Computed values

According to HSE06-D3(BJ)//r2SCAN+rVV10, the etch step (*O)Si(CH3)3 + H2O(g) → *OH + Si(CH3)3(OH)(g) (H2O breaking the last Si-O back bond) on silylated alpha-cristobalite SiO$_{2}$ (101) surface, 2.4 O-SiMe3 and 2.4 OH per square nanometer (1.63 nm² cell) (remark: r2SCAN+rVV10 missed its lab check on barriers; a higher saddle may lie on the way) has an activation barrier (from the adsorbed state) of 1.86 eV, a transition-state energy (relative to the separated reactants) of 1.11 eV and a reverse barrier (from the adsorbed products) of 1.83 eV.
At the r2SCAN+rVV10 level, the etch step (*Ge)2(*SiF)SiF + HF(g) → (*Ge)(*SiF)SiF2 + *GeH (HF breaking the Si-Ge back bond; Ge in place of two of the site's Si neighbours) on (2×1)-reconstructed Si(100) surface with each dimer atom capped by a single F (1.18 nm² cell) (remark: this method missed its lab check on barriers) shows an activation barrier (from the adsorbed state) of 1.43 eV, a transition-state energy (relative to the separated reactants) of 1.02 eV and a reverse barrier of 1.72 eV.